Calculated properties

α-cristobalite SiO2(101) slab bearing 4.9 single silanols (≡Si-OH) per square nanometer of surface, band of the symmetric Si-C stretch of CH3 bonded to Si (mixed with the symmetric Si-O stretch of O bonded to two Si; one mode per cell) at the reacting site before the step O-SiMe3* + SiH2(NEt2)2 → O-SiH2(NEt2)* + SiMe3(NEt2) (earlier: SiMe3(NMe2) binds at O-H and loses NMe2 as HNMe2), 1.6 nm² cell by PBEsol => mean bond distance of the stretching bonds 1.864 Å
monoclinic HfO2 (space group P21/c), fluorine at the oxygen position adjacent to strontium at the hafnium position (F_O–Sr_Hf), charge 0, spin 1/2, on the O site with 3 Hf at a mean 2.08 Å, about C1 symmetry, nucleus: Hf with 7 O at 2.03 to 2.27 Å, 3.91 Å from the atom with the most spin by HSE06 (remark: this charge is never the stable one; the isotropic part lacks core polarization) => smallest-magnitude principal value of the ¹⁷⁷Hf hyperfine tensor 4.55 MHz, ¹⁷⁷Hf A-tensor eigenvalue of intermediate magnitude 4.65 MHz, hafnium-177 hyperfine interaction tensor eigenvalue farthest from zero 14.6 MHz